Computed values

Q: What does GGA-PBEsol give for Mn on Ti's site at the prismatic ⟨a⟩ edge dislocation in titanium (Ti) in P6$_{3}$/mmc, no. 194 (1/3⟨11-20⟩(1-100) slip system, line direction ξ = [0001], 1 defect per 9.2 Å of line length)?
A: The distance from Mn to its nearest atom (in the bulk) is 2.79 Å, the Löwdin charge of Mn (in the bulk) is 0.32 e and the Hirshfeld moment of Mn (in the bulk) is 2.70 μB.